DFT results

Formula & Symmetry & Theory & Result \\
\hline
Cs2LiCmCl6 & Fm-3m, #225 & r2SCAN+rVV10 & band center ε_3p − E_VBM of occupied Cl states -1.51 eV \\
BaPdThTe3 & Cmcm, #63 & r2SCAN+rVV10 & band center ε_5f − E_VBM of occupied Th states -1.72 eV; electron occupation of the 5s subshell per tellurium atom 1.7; band center ε_5s − E_VBM of occupied Te states -11.23 eV; electron occupation of the 5p subshell per tellurium atom 4.7; band center ε_5p − E_VBM of occupied Te states -2.97 eV \\
K2CdZrSe4 & P2/m, #10 & r2SCAN+rVV10 & band center ε_4p − E_VBM of occupied Se states -2.24 eV \\
RbLi2AsI6 & R-3, #148 & r2SCAN+rVV10 & band center ε_5p − E_VBM of occupied I states -1.21 eV \\
MgInTiCl6 & Cc, #9 & r2SCAN+U+rVV10 & band center ε_3p − E_VBM of occupied Cl states -3.23 eV \\
Rb3Cr2NpSe6 & C2/m, #12 & r2SCAN+rVV10 & band center ε_5f − E_VBM of occupied Np states -0.57 eV; electron occupation of the 4p subshell per selenium atom 4.8; band center ε_4p − E_VBM of occupied Se states -2.93 eV \\
Bi2SeSI2 & Pm & r2SCAN+rVV10 & band center ε_3p − E_VBM of occupied S states -2.04 eV; electron occupation of the 5p subshell per iodine atom 5.3; band center ε_5p − E_VBM of occupied I states -1.72 eV \\
Rb2Ga2Se3 & C2/m, #12 & r2SCAN+rVV10 & band center ε_4p − E_VBM of occupied Se states -2.18 eV \\
LiSn2IBr4 & C2/m, #12 & r2SCAN+rVV10 & band center ε_4p − E_VBM of occupied Br states -2.55 eV \\
Rb5PaSe5 & C2/m, #12 & r2SCAN+rVV10 & band center ε_4p − E_VBM of occupied Se states -1.02 eV \\
Tl2CuGeCl5 & Cmc2_1, #36 & r2SCAN+rVV10 & band center ε_4s − E_VBM of occupied Ge states -7.05 eV; electron occupation of the 4p subshell per germanium atom 1.5; electron occupation of the 3p subshell per chlorine atom 5.4; band center ε_3p − E_VBM of occupied Cl states -4.02 eV \\
BiAtCl4 & C2/c, #15 & r2SCAN+rVV10 & band center ε_3p − E_VBM of occupied Cl states -2.83 eV \\
BaPuS3 & Pnma, #62 & r2SCAN+rVV10 & band center ε_3p − E_VBM of occupied S states -1.96 eV \\
CsKWSe4 & P2_1/m, #11 & r2SCAN+rVV10 & band center ε_4p − E_VBM of occupied Se states -1.92 eV \\
Fr2KGdI6 & Fm-3m, #225 & r2SCAN+rVV10 & band center ε_5p − E_VBM of occupied I states -1.03 eV \\
RbSbS2 & P-1, #2 & r2SCAN+rVV10 & band center ε_3p − E_VBM of occupied S states -1.83 eV \\